Simulation summary

## tetragonal PbTiO3 in P4mm
r2SCAN results
Δa/a (%) per 1% ΔV/V: -0.12
relative change in cell parameter c (%) for a relative volume change of 1%: 1.23